Calculated properties

cubic SrTiO₃ (Pm-3m) doped with Ce on 6.25% of the Sr sites (1.0×10²¹ cm⁻³), regularly spaced neutral dopants, constrained to the pristine r2SCAN cell, no SO coupling / TASK on r2SCAN geometries (remark: not checked against measurements; forms that distort the whole host were lower) / mean energy of the second-lowest majority-spin Ce f level in the conduction band (above the valence band edge): 3.79 eV / bottom of the second-lowest majority-spin Ce f level in the conduction band (above the valence band edge): 3.67 eV / top of the second-lowest majority-spin Ce f level in the conduction band (above the valence band edge): 4.04 eV / filling of the second-lowest majority-spin Ce f level in the conduction band: 0.0 % / share on Ce of the second-lowest majority-spin Ce f level in the conduction band: 71 %
Zn₂SnO₄ (P₄₁₂₂) with 6.25% Ce substitution for Zn (1.5×10²¹ cm⁻³), neutral dopants periodically arranged on sites of symmetry 2 with 4-fold oxygen coordination, undoped lattice constants from r2SCAN, SOC omitted / TASK on r2SCAN geometries (remark: not checked against measurements) / mean energy of the second-lowest majority-spin Ce f level in the conduction band (above the valence band edge): 4.86 eV / bottom of the second-lowest majority-spin Ce f level in the conduction band (above the valence band edge): 4.58 eV / top of the second-lowest majority-spin Ce f level in the conduction band (above the valence band edge): 5.17 eV / filling of the second-lowest majority-spin Ce f level in the conduction band: 0.0 % / share on Ce of the second-lowest majority-spin Ce f level in the conduction band: 92 %